Calculated properties

With r2SCAN meta-GGA, we obtain for orthorhombic HMnOCl (Cmc2<sub>1</sub>) a largest local spin magnetic moment μ<sub>spin</sub> of 4.382 Bohr magnetons. With PET-MAD-S 1.6+D3(BJ) (machine-learned potential), we obtain for the (110) cubic CaYIr surface (F-43m) (slab thickness = 21.4 Å) a surface energy of 1.11 J m⁻². Calculations on the (100) monoclinic CsCu<sub>2</sub>Cl<sub>2</sub>I surface (P2<sub>1</sub>/m) (slab thickness = 7.1 Å) with HSE06 hybrid DFT yield a surface energy of 0.11 J m⁻². Calculations on the (001) orthorhombic Ta<sub>5</sub>W<sub>6</sub>Mo surface (Immm) (slab thickness = 6.8 Å) with HSE06 hybrid DFT (remark: doubtful: it includes the strain energy of another functional's geometry) yield a surface energy of 3.40 J m⁻². With PET-OMAD-S (machine-learned potential), we obtain for the point defect Sn<sub>Bi</sub> (4-fold site) in monoclinic LaPdBi<sub>2</sub> (C2/m) (substitution level 1/16) a substitutional energy of -0.21 eV. With HSE06 hybrid DFT, we obtain for Pb substituting for In in MnRh2In (Fm-3m) (1 in 8) (remark: not the ground state) a substitutional energy of 0.39 eV. Calculations on the (10-11) AlB2-type YB<sub>2</sub> surface (slab thickness = 15.9 Å) with r2SCAN+D3(BJ) yield a surface energy of 2.08 J m⁻². Calculations on Sr3Ga3Al2 (P21/m) with HSE06 hybrid DFT yield a D(E) averaged from about 0.4 eV below to about 0.4 eV above E<sub>F</sub> of 0.280 states/eV per atom. With r2SCAN meta-GGA, we obtain for tetragonal ordered CdSe<sub>0.8</sub>Te<sub>0.2</sub> (I-4) an E<sub>form</sub> of -0.72 eV atom⁻¹. With HSE06 hybrid DFT, we obtain for the (001) orthorhombic YbNiGa surface (Pnma) (slab thickness = 3.7 Å) a D(E) averaged from about 0.2 eV below to about 0.2 eV above E<sub>F</sub> of 0.556 states/eV per atom. With rVV10, we obtain for rhombohedral Ge<sub>2</sub>Bi<sub>2</sub>S<sub>2</sub>Te<sub>3</sub> (R3m) an E<sub>form</sub> of -0.21 eV atom⁻¹. Calculations on Pd3In (Pm-3m) with v2-sregTM yield a D(E) averaged from about 0.2 eV below to about 0.2 eV above E<sub>F</sub> of 0.796 states/eV per atom and an average Fermi velocity of 3.540 10⁵ m/s. With GGA-PBEsol, we obtain for monoclinic Y<sub>2</sub>PdGe (P2<sub>1</sub>/m) a Debye temperature derived from elastic moduli of 297.9 K. Calculations on hexagonal Ba<sub>5</sub>Zn<sub>6</sub> (P-6m2) with GGA-PBEsol yield an E<sub>form</sub> of -0.14 eV atom⁻¹. Calculations on the (100) surface of Mo3CoNi2Si3 (Imm2) (7.4 Å film) with BEEF-vdW yield a workfunction of 4.94 eV. With DFT-LDA, we obtain for the point defect Ge<sub>C</sub><sup>0</sup> in monoclinic Ge<sub>5</sub>Si<sub>2</sub>C (Pm) (32-atom supercell, referenced to the pure elements) (remark: doubtful: it includes the strain energy of another functional's geometry) a defect formation energy of -2.96 eV. With HSE06 hybrid DFT, we obtain for a neutral Pb vacancy (site 2 of 3) in MgPb3S3Se (R3m) (32-atom cell, from the pure elements) (remark: doubtful: it includes the strain energy of another functional's geometry) a defect formation energy of 2.56 eV. Calculations on monoclinic Sr<sub>2</sub>Sn<sub>3</sub>O<sub>8</sub> (C2/m) with HISS yield a calculated electronic band gap of 5.09 eV. Calculations on hexagonal Y<sub>6</sub>MnSn<sub>2</sub> (P-62m) with MACE-MPA-0 (machine-learned potential) yield a Hill shear modulus of 22.60 GPa, an E<sub>Hill</sub> of 57.70 GPa, a c<sub>11</sub> of 73.11 GPa, a c<sub>12</sub> of 23.76 GPa, a c<sub>13</sub> of 36.45 GPa and a c<sub>33</sub> of 49.77 GPa. Calculations on cubic ZrMnIrGe (F-43m) with GGA-PBEsol (remark: doubtful) yield an effective mass of electrons of 1.48 m_e. Calculations on tetragonal BeCu<sub>2</sub>I<sub>4</sub> (I-42m) with r2SCAN+D4 yield an E<sub>form</sub> of -0.58 eV atom⁻¹. With HSE12s, we obtain for the (110) surface of Ag2Cu3F8 (C2/m) (5.1 Å film) an ionization energy of 7.91 eV. With r2SCAN meta-GGA, we obtain for the point defect Ge<sub>Ga</sub> in cubic Mn<sub>2</sub>RhGa (F-43m) (substitution level 1/8) (remark: not the ground state; doubtful) a substitutional energy of 0.39 eV. Calculations on the (110) surface of NiCuAl2 (Fm-3m) (4.1 Å film) with r2SCAN meta-GGA (remark: doubtful) yield a workfunction of 4.78 eV. Calculations on the point defect N<sub>O</sub> (3-fold site) in monoclinic Na<sub>2</sub>CoSnO<sub>4</sub> (P2/m) (substitution level 1/16) with r2SCAN meta-GGA yield an a-axis lattice constant of 5.451 Å, a unit-cell parameter b of 3.112 Å, a lattice constant c of 5.687 Å, an average distance from the dopant site to its 3 nearest neighbors of 1.993 Å and a relative change in mean atomic volume of 0.160 %. Calculations on the point defect V<sub>Zr</sub><sup>0</sup> in hexagonal ordered Hf<sub>0.5</sub>Zr<sub>0.5</sub>N (P-6m2) (48-atom supercell, referenced to the pure elements) with PET-OMat-S (machine-learned potential) yield a defect formation energy of 3.76 eV. With GGA-PBEsol, we obtain for the point defect Ti<sub>Ta</sub> in tetragonal TaMo<sub>3</sub> (P4/nmm) (substitution level 1/8) a D(E) averaged from about 0.4 eV below to about 0.4 eV above E<sub>F</sub> of 0.481 states/eV per atom. With PBEsol+SOC, we obtain for trigonal Au<sub>7</sub>Ag<sub>2</sub> (P-31m) a D(E) averaged from about 0.2 eV below to about 0.2 eV above E<sub>F</sub> of 0.274 states/eV per atom. With HSE12, we obtain for Ag substituting for Pd in L12 FePd3 (Pm-3m) (1 in 24) a D(E) averaged from about 0.4 eV below to about 0.4 eV above E<sub>F</sub> of 0.307 states/eV per atom, a spin polarisation near the Fermi level of -17.63 %, a net spin magnetic moment per cell of 36.22 Bohr magnetons and a largest local spin magnetic moment μ<sub>spin</sub> of 3.914 Bohr magnetons. With r2SCAN meta-GGA, we obtain for tetragonal zircon BiVO<sub>4</sub> an E<sub>form</sub> of -2.15 eV atom⁻¹. With GFN1-xTB (tight binding), we obtain for rhombohedral Nb<sub>9</sub>BiS<sub>17</sub> (R3m) (remark: doubtful: it relaxed to a cell whose proportions differ from the given one's by over 8%) a D(E) averaged from about 0.4 eV below to about 0.4 eV above E<sub>F</sub> of 0.926 states/eV per atom. Calculations on the point defect V<sub>Ti</sub><sup>0</sup> (site 1 of 3) in rhombohedral Ti<sub>5</sub>C<sub>3</sub>P<sub>2</sub> (R-3m) (40-atom supercell, referenced to the pure elements) with HSE06 hybrid DFT (remark: doubtful: it includes the strain energy of another functional's geometry) yield a defect formation energy of 8.14 eV.